When Sr2Mg17 [P63/mmc] is calculated with r²SCAN, the electronic DOS at the Fermi energy is 0.45 per eV per atom.

When RuSn4 [I4/mmm] is calculated with r²SCAN, the electronic DOS at the Fermi energy is 0.44 per eV per atom.